Computed values

The neutral hafnium self-interstitial in monoclinic TiHfN (C2/m) (36 atoms per supercell) was studied in HISS, where its density of states within about 0.4 eV of the Fermi level equals 0.394 states/eV per atom.
Within LDA, a neutral indium vacancy in hexagonal InCaGe (P6<sub>3</sub>/mmc) (36 atoms per supercell) is found to have a density of states within about 0.4 eV of the Fermi level of 0.238 states/eV per atom.
Within BEEF-vdW, Ru substituting for Rh (next to 8 Ti) in Ti3MoRh2 (P-3m1) (1 in 12) is found to have a density of states within about 0.4 eV of the Fermi level of 0.530 states/eV per atom.
Iridium incorporated on the silicon sublattice in Mn5Si3-type Y<sub>5</sub>Si<sub>3</sub> (sublattice concentration 1/12) was studied in AM05, where its density of states within about 0.4 eV of the Fermi level equals 0.724 states/eV per atom.
Within PBEsol, vanadium incorporated on the niobium sublattice (7-fold site) in tetragonal Nb<sub>5</sub>Te<sub>4</sub> (I4/m) (sublattice concentration 1/15) is found to have a density of states within about 0.4 eV of the Fermi level of 0.657 states/eV per atom.
Magnesium incorporated on the nickel sublattice in normal spinel Al<sub>2</sub>NiO<sub>4</sub> (sublattice concentration 1/4) was studied in r²SCAN (remark: doubtful: the cells may differ in a second way, such as a distortion that only some of them made, so their differences needn't come from the stated change), where its density of states within about 0.4 eV of the Fermi level equals 0.106 states/eV per atom.
W10GeSi5 (C2) was studied in HISS, where its density of states within about 0.4 eV of the Fermi level equals 0.422 states/eV per atom.
Bismuth incorporated on the tantalum sublattice in hexagonal VWTa<sub>2</sub>S<sub>8</sub> (P-6m2) (sublattice concentration 1/6) was studied in HSE06+D3(BJ), where its density of states within about 0.4 eV of the Fermi level equals 0.175 states/eV per atom, its spin polarisation near the Fermi level equals -7.79 % and its largest spin moment on one atom equals 1.192 μB.
Within HSE06, aluminum incorporated on the zinc sublattice in tetragonal Zn<sub>4</sub>Pt<sub>2</sub>Rh (I4/mmm) (doped with 25% aluminum) is found to have a density of states within about 0.4 eV of the Fermi level of 0.204 states/eV per atom.
Lead incorporated on the indium sublattice in NaCl-type InTe (sublattice concentration 1/16) was studied in PBEsol, where its density of states within about 0.4 eV of the Fermi level equals 0.431 states/eV per atom.
V5Ru3 (Cmmm) was studied in MS-PBEl, where its density of states within about 0.4 eV of the Fermi level equals 0.887 states/eV per atom.
Within HISS, Sb substituting for Bi in Ti6ZnBi (P-6m2) (1 in 6) is found to have a density of states within about 0.4 eV of the Fermi level of 0.630 states/eV per atom.